Y2Ge2O5 (P-3m1) (keeping the Sc2Ge2O5 lattice) was studied in PBEsol0, where its calculated minimum direct band gap equals 2.375 eV.
RuNiAl2 (P4mm) (uniaxially strained by +1% along [001]) was studied in TPSS, where its average volume per atom equals 13 Å^3/atom.
PtPd3 (P-6m2) (at 2 GPa) was studied in LAK (remark: doubtful), where its DOS at the Fermi level equals 1.961 states/eV per atom.
ordered KTa0.5Nb0.5O3 (P4mm) (+2% biaxial strain in (001), no Poisson relaxation) was studied in vdW-DF-C09 (remark: doubtful), where its electron effective mass m* equals 0.40 m₀.
Within PBE, BaSrZrSnO6 (F-43m) (+2% (001) biaxial strain) is found to have an elastic strain energy of 10.80 meV atom⁻¹ and a mean in-plane stress (negative in compression) of 5.563 GPa.
Within PBEsol, NiFe2 (Fm-3m) is found to have a crystal density of 7.208 g/cm³, a mean NN distance of 2.336 Å, a unit-cell edge length a of 5.395 Å and an average nearest-neighbor distance at the 4-coordinate Fe site of 2.336 Å.
An atomically thin sheet of VReSe4 (keeping the VReS4 lattice) was studied in r2SCAN, where its electron affinity (EA) equals 4.0 eV.
2H-lead iodide (P-3m1) was studied in HSE06@PBE, where its calculated energy band gap equals 2.8 eV. Measurements on PbI2 (P-3m1) find a band gap of 2.3 eV (hexagonal, 300 K, direct).